* monoclinic Y2CoPdO6 in P21/c, monoclinic: hybrid DFT (HSE06) maximum absolute local magnetic moment on Co (atomic-sphere integration) 2.55 Bohr magnetons
* monoclinic Cs2CeAg2S4 in C2/m, monoclinic: r2SCAN+rVV10 shifted to the HSE06 gap static index of refraction (electronic only) 2.39, ion-clamped dielectric constant 5.73, refractive index at 589 nm 2.89, double refraction at long wavelengths 0.315, refractive-index anisotropy at 589 nm 0.925, direct absorption edge (α = 1 μm⁻¹) 1.74 eV
* Cs6OCl4 in R-3c: r2SCAN+rVV10 shifted to the HSE06 gap direct absorption edge (α = 1 μm⁻¹) 3.63 eV, computed excess of the optical onset over the energy gap 0.27 eV, direct absorption edge (α = 10 μm⁻¹) 4.31 eV, 589 nm absorption coefficient due to k-conserving transitions 0.00 per μm, photovoltaic efficiency limit of a 0.5 μm film from direct optical transitions 1.0 %
* monoclinic ScTa5C6 in C2/m, monoclinic: DFT (r2SCAN) optical reflectivity R at 450 nm 27 %, optical reflectivity R at 550 nm 35 %, optical reflectivity R at 633 nm 53 %, optical reflectivity R at 650 nm 56 %